formula	symmetry	system	theory	remark	cleavage energy [J/m2]
O1-CoO$_{2}$	#164	freestanding sheet, thickness of 3 layers	vdW-DF-cx	doubtful	0.5